Computed values

Formula & Space group & Theory & Volume [Å³ per atom] \\
\hline
Y2Pt2SnGe & P-4m2 & r2SCAN & 23 \\